compound; space group; theory; elastic constant C44 [GPa]; ν (Hill average); polycrystalline longitudinal elastic wave velocity vl [km/s]; transverse acoustic velocity vT in polycrystalline form [km/s]; θD^el [K]
NaBiSSe; R3m; PET-MAD-S 1.6 (machine-learned potential); 24.91; 0.241; 3.584; 2.092; 234.8
Ti2GaO; R3m; MACE-MPA-0 (machine-learned potential); 84.55; 0.302; 6.393; 3.407; 484.0
NiGeO3; R-3; rigid-ion Morse (force field); 70.09; 0.291; 7.353; 3.995; 620.8
Pd2CuAu; P4/mmm; PET-OMat-S (machine-learned potential); 77.15; 0.397; 3.847; 1.591; 216.9